1. ordered AlAs0.875Sb0.125 [Pm], neutral Al-on-As antisite (site 6 of 7), 32-atom cell, from the pure elements: TPSS (remark: doubtful: it includes the strain energy of another functional's geometry) formation energy E_f 3.83 eV
2. ordered WS0.5Se1.5 [P3m1], neutral Se-on-S antisite, 24-atom cell, from the pure elements: DFT (PBE) (remark: doubtful: it includes the strain energy of another functional's geometry) formation energy E_f 0.46 eV
3. ordered Sn0.125Si0.875 [Pm], neutral Si-on-Sn antisite, under -1% of biaxial strain in the (001) plane ({10-10} on the underlying hexagonal axes), 32-atom cell, Sn-rich: DFT (PBEsol) formation energy E_f -0.70 eV
4. BiSnSbS4, neutral Sb vacancy in a sheet, 28-atom cell, from the pure elements: LAK (remark: doubtful: it includes the strain energy of another functional's geometry) formation energy E_f 0.25 eV
5. ordered Mg2Ge0.5Si0.5O4 [P3m1], neutral native Si interstitial, 28-atom cell, from the pure elements: SCAN (remark: doubtful: it includes the strain energy of another functional's geometry) formation energy E_f 3.71 eV
6. ordered W0.25Mo0.75Se2 [Pmm2], neutral native W interstitial, 24-atom cell, from the pure elements: MACE-MPA-0 (machine-learned potential) (remark: doubtful: it includes the strain energy of another functional's geometry) formation energy E_f 2.96 eV
7. Mn6SnBi [P-6m2], neutral Mn vacancy (12-fold site), 24-atom cell, from the pure elements: DFT (PBE) formation energy E_f 0.54 eV
8. MoZrTe8 [P422], neutral Te-on-Mo antisite, 40-atom cell, from the pure elements: DFT (PBE) formation energy E_f 2.21 eV